{"compound": "CaAl2O4 (calcium monoaluminate)", "space_group": "P21/m, #11", "method": "r²SCAN", "bulk modulus B [GPa]": 169}
{"compound": "P-3m1 Li2CeN2(0001) on P63/mmc MoTe2(0001)", "method": "r²SCAN+rVV10 with HSE06 band edges", "ΔE_v (Li2CeN2 relative to MoTe2) [eV]": 0.450, "ΔE_c (Li2CeN2 relative to MoTe2) [eV]": 1.92}
{"compound": "Sc2C(0001) with an Ag3Sn(100) overlayer", "method": "r²SCAN+rVV10", "separation work [J/m2]": 2.61, "shortest nearest-neighbor distance across the interface [Å]": 2.87, "contact potential difference [eV]": 0.298}
{"compound": "F-43m ScPdSb(110) on R-3m RbLaSe2(10-14)", "method": "r²SCAN+rVV10", "separation work [J/m2]": 0.795, "shortest nearest-neighbor distance across the interface [Å]": 2.68, "dipole potential step across the interface [eV]": 1.03}
{"compound": "2D heterostructure PdS2/MoSSe", "method": "HSE06 with r²SCAN's spin-orbit shift", "calculated bandgap of MoSSe [eV]": 1.94, "calculated bandgap of PdS2 [eV]": 2.21}
{"compound": "Ru(10-10) on a ZnCN2(110) substrate, lattice match 2", "method": "r²SCAN+rVV10 with HSE06 band edges", "remark": "this method failed a lab check: a barrier's change between two metals on one substrate", "n-type barrier height [eV]": 2.40, "p-type barrier height [eV]": 2.52}
{"compound": "LaP(100) with an Ag(100) overlayer", "method": "r²SCAN+rVV10", "remark": "this method failed a lab check: work of separation", "separation work [J/m2]": 1.31}
{"compound": "BaMg2As2(10-11)/Se(10-10) heterojunction", "method": "r²SCAN+rVV10 with HSE06 band edges", "ΔE_v (BaMg2As2 relative to Se) [eV]": 0.673, "ΔE_c (BaMg2As2 relative to Se) [eV]": 0.671}
{"compound": "Cu2ZnSiS4(010)/Cu2CdSiTe4(103) heterojunction", "method": "r²SCAN+rVV10 with HSE06 band edges", "ΔE_v (Cu2ZnSiS4 relative to Cu2CdSiTe4) [eV]": -0.923, "ΔE_c (Cu2ZnSiS4 relative to Cu2CdSiTe4) [eV]": 0.637}
{"compound": "CaBr2(100) with a BAs(100) overlayer", "method": "r²SCAN+rVV10", "separation work [J/m2]": 0.855, "shortest nearest-neighbor distance across the interface [Å]": 2.09, "dipole potential step across the interface [eV]": -0.284}
{"compound": "interface between Ta(110) and ZrO2(101) (tetragonal zirconia type)", "method": "r²SCAN+rVV10 with HSE06 band edges", "n-type barrier height [eV]": 1.43}
{"compound": "BaZnF4(110)/CuInS2(110) heterojunction, lattice match 2", "method": "r²SCAN+rVV10 with HSE06 band edges", "ΔE_v (BaZnF4 relative to CuInS2) [eV]": -3.68, "ΔE_c (BaZnF4 relative to CuInS2) [eV]": 2.30}
{"compound": "Ba3 La4 O9", "space_group": "R3, #146", "method": "r²SCAN", "bulk modulus B [GPa]": 94}
{"compound": "NbAs(001) on a SiC(100) (F-43m) substrate, lattice match 2", "method": "r²SCAN+rVV10 with HSE06 band edges", "remark": "this method failed a lab check: a barrier's change between two metals on one substrate", "n-type barrier height [eV]": 0.618, "p-type barrier height [eV]": 1.61}
{"compound": "In(101) on a Sr3V2O8(0001) substrate", "method": "r²SCAN+rVV10 with HSE06 band edges", "remark": "this method failed a lab check: a barrier's change between two metals on one substrate", "n-type barrier height [eV]": 1.70, "p-type barrier height [eV]": 3.53}
{"compound": "Fe(110) with a ScNi2(110) overlayer", "method": "r²SCAN+rVV10", "separation work [J/m2]": 4.30, "shortest nearest-neighbor distance across the interface [Å]": 2.18, "contact potential difference [eV]": -0.807}